DFT results

Within r2SCAN+U+rVV10, Cr1 F1 O1 [P21/m] is found to have an exfoliation energy without dispersion correction of 3.6 meV/Å².

C1 F1 Sc1 [C2/m] was studied in r2SCAN+rVV10, where its exfoliation energy without dispersion correction equals 3.6 meV/Å².